First-principles data

According to r2SCAN+rVV10, a Cl atom (bonded to Hf, and to C of the surface) of intact adsorbed HfCl4 on symmetrically dimerized bare diamond(100)(2×1) surface (0.99 nm⁻² coverage) (remark: a lower magnetic state wasn't used) has a Cl-Hf bond distance of 2.70 Å, an adsorbate–surface Cl–C bond length of 1.84 Å and a z − z(top heavy atom of the adsorbate-free surface) of 1.8 Å.